Computed values

crystal & space group & case & theory & result \\
\hline
VTe4 & C2/c & - & r2SCAN+D3(BJ) & theoretical density 6.444 g/cm3; ⟨d_NN⟩ 2.690 Å; a-axis length 14.08 Å; lattice constant b 11.82 Å; unit-cell parameter c 7.304 Å; ∠(a, c) of the conventional cell 107.9 ° \\
Au2Ga2SbBi3 & Pm & - & PBEsol & theoretical density 10.74 g/cm3; ⟨d_NN⟩ 2.773 Å; a-axis length 6.189 Å; lattice constant b 3.958 Å; unit-cell parameter c 8.102 Å; ∠(a, c) of the conventional cell 93.12 ° \\
HgCuH2O2 & P-4m2 & - & PBE & theoretical density 7.112 g/cm3; ⟨d_NN⟩ 1.475 Å; a-axis length 4.872 Å; unit-cell parameter c 2.933 Å; ⟨d⟩ from the Hg site to its 4 NNs 2.456 Å \\
ZrLi2CaS4 & Pc & - & PBEsol & theoretical density 2.991 g/cm3; ⟨d_NN⟩ 2.544 Å; a-axis length 6.687 Å; lattice constant b 7.423 Å; unit-cell parameter c 6.383 Å; ∠(a, c) of the conventional cell 106.6 ° \\
Ti2BaSrO6 & P4/mmm & - & PBE & theoretical density 5.474 g/cm3; ⟨d_NN⟩ 2.154 Å; a-axis length 5.636 Å; unit-cell parameter c 3.979 Å; ⟨d⟩ from the Ba site to its 4 NNs 2.818 Å \\
SnHfO4 & Pnc2 & - & r2SCAN & theoretical density 8.317 g/cm3; ⟨d_NN⟩ 2.029 Å; a-axis length 5.217 Å; lattice constant b 4.843 Å; unit-cell parameter c 5.708 Å; ⟨d⟩ from the Sn site to its 7 NNs 2.249 Å \\
HfZrS4 & Cmmm & - & PBEsol & theoretical density 4.912 g/cm3; ⟨d_NN⟩ 2.504 Å; a-axis length 8.553 Å; lattice constant b 8.561 Å; unit-cell parameter c 3.675 Å; shortest Zr nearest-neighbor distance 2.510 Å \\
NbCo2Ga & P4/mmm & - & PBE & theoretical density 8.966 g/cm3; ⟨d_NN⟩ 2.536 Å; a-axis length 2.797 Å; unit-cell parameter c 6.639 Å; ⟨d⟩ from the Ga site to its 8 NNs 2.487 Å \\
B1 lanthanum arsenide & - & -1% (001) biaxial strain & PBEsol & theoretical density 6.328 g/cm3; ⟨d_NN⟩ 3.026 Å; shortest La–neighbor distance in the first coordination shell 3.026 Å; longest La–neighbour distance in the first coordination sphere 3.064 Å; out-of-plane strain normal to (001) 0.264 % \\
Zr2SnSiO8 & Pmmm & - & r2SCAN & theoretical density 5.499 g/cm3; ⟨d_NN⟩ 1.961 Å; a-axis length 3.110 Å; lattice constant b 6.578 Å; unit-cell parameter c 6.748 Å; ⟨d⟩ from the Zr site to its 6 NNs 2.094 Å \\
BeBi2TiO6 & P4mm & - & PBE+D3(BJ) & theoretical density 7.868 g/cm3; ⟨d_NN⟩ 1.892 Å; a-axis length 5.151 Å; unit-cell parameter c 4.542 Å; ⟨d⟩ from the Be site to its 5 NNs 1.827 Å \\
Nb4CO3 & Pmmm & - & PBEsol & theoretical density 8.219 g/cm3; ⟨d_NN⟩ 2.169 Å; a-axis length 2.966 Å; lattice constant b 4.397 Å; unit-cell parameter c 6.687 Å; ⟨d⟩ from the O site to its 6 NNs 2.251 Å \\